Simulation summary

Compound	Space group	Case	Theory	Result
Ba4Cd4Ge19	I-43m	(100) surface	r²SCAN	WF 3.65 eV
GaNb7O12	P-1	-	HSE	computed band gap 1.26 eV
PtGeTe	P213	(100) surface	r²SCAN	WF 4.81 eV
Ba13B66	Amm2	-	r2SCAN+rVV10	volume per atom 12.1 A^3/atom
Sc4HfN3	P63/mmc, No. 194	-	r²SCAN	magnetic moment per atom 0.00 μB/atom
CuAl2VN4	I-42m, No. 121	(110) surface	r²SCAN	surface energy σ 1.93 J/m²
YbRh2Ge2	P4/nmm, No. 129	-	GGA-PBEsol	shear modulus of elasticity 34 GPa; Young's modulus 95 GPa
Ta5Se2	I4/mmm, No. 139	-	r2SCAN+rVV10	bulk elastic modulus 90 GPa
Cs5B2C4	C2221	(010) surface	r2SCAN+rVV10	surface energy σ 0.09 J/m²
Ti5O7	C2/m	-	r²SCAN	bulk elastic modulus 211 GPa
CoCdGe	P4/nmm, No. 129	(001) surface, slab: large	r²SCAN	r²SCAN adsorption energy of C 3.84 eV; E_ads of CH3 (r2SCAN) 0.42 eV; ΔE(C*) − ΔE(CH3*) computed with r2SCAN 3.42 eV
Zr3SiS4	R-3m, No. 166	-	r²SCAN	bulk elastic modulus 30 GPa
KTeOF5	P1, No. 1	-	r2SCAN+rVV10	bulk elastic modulus 24 GPa
Ca2AgSb	Fm-3m, No. 225	-	r2SCAN+rVV10	formation energy from the elements -0.76 eV per atom
Mg3In4	I4/mmm, No. 139	-	r2SCAN+rVV10	volume per atom 22.9 A^3/atom
Cs2BaSrSi2Te6	C2, No. 5	-	HSE	computed band gap 2.71 eV